## InGaSe2, sheet, under +2% of biaxial strain in its plane
DFT (PBEsol) results
remark: doubtful
ionization potential: 5.92 eV

## γ-ZrH (P42/mmc), (101) surface, 5.4 Å film
PET-MAD-S 1.6 (machine-learned potential) results
surface energy: 1.60 J/m²